HISS predicts that a vacancy on an O site near the interface of SiO₂ with polar-face 4H-SiC (structure model 3) (4.4 Å into the amorphous SiO2 from interface 2, the C face, (000-1), of 4H-SiC against SiO2, at a site bonded to 2 Si) (remark: one site in one model; one charge is only metastable; the same calculation in HSE06 missed its lab check) has a +2/0 trap level above the valence band edge of 4H-SiC of -0.18 eV and a +1/0 trap level above the valence band edge of 4H-SiC of -1.20 eV.